Q: What does DD-r2SCANH give for ordered InP0.8As0.2 in No. 119?
A: The calculated smallest direct gap is 1.195 eV.

Task: estimate the LDA result for CdSnSeTe in No. 31 (keeping the SnGeSeTe lattice).
Answer: calculated smallest direct gap 0.474 eV

Q: What does HSE06 give for Ga7As4Sb3 in No. 160 (P = 8 GPa)?
A: The calculated smallest direct gap is 0.616 eV.

Q: What does HSE06+D3(BJ) give for As4O5 in No. 11 (remark: doubtful: this method may have relaxed the cell to another structure than the given one)?
A: The calculated smallest direct gap is 3.267 eV.

Task: estimate the RS-DDH result for InScY2N4 in No. 65.
Answer: calculated smallest direct gap 1.608 eV

Q: What does r²SCAN give for M-type lutetium orthotantalate in No. 15?
A: The calculated smallest direct gap is 4.681 eV.

Q: What does HSE06 give for Au2CdI4 in I-42m?
A: The calculated smallest direct gap is 1.904 eV.

Q: What does MS2 give for NbLiS3 in No. 161?
A: The calculated smallest direct gap is 1.074 eV.

Task: estimate the GGA-PBEsol result for Zn3BeS2Se2 in No. 38.
Answer: calculated smallest direct gap 1.987 eV

Q: What does r2SCAN+rVV10 give for Na2TeI6 in No. 162 (keeping the Ag2TeI6 lattice)?
A: The calculated smallest direct gap is 1.919 eV.

Task: estimate the GW (G0W0@r2SCAN) result for ordered Ge0.5Si0.5O2 in No. 109 (-1% axial strain in the [110] direction).
Answer: calculated smallest direct gap 6.136 eV

Task: estimate the M06 result for Zn4KP3 in No. 166.
Answer: calculated smallest direct gap 2.027 eV

Task: estimate the DD-RSH-CAM result for TaNaOCl4 in No. 5 (-2.4% biaxial strain in (100), no Poisson relaxation).
Answer: calculated smallest direct gap 5.178 eV

Q: What does vdW-DF2 give for ThOHI in R-3m?
A: The calculated smallest direct gap is 2.697 eV.

Task: estimate the GGA-PBEsol result for AlIn5P4As2 in No. 156.
Answer: calculated smallest direct gap 0.438 eV

Q: What does GLLB-SC give for AsSeCl in No. 156 (P = 2 GPa)?
A: The calculated smallest direct gap is 1.844 eV.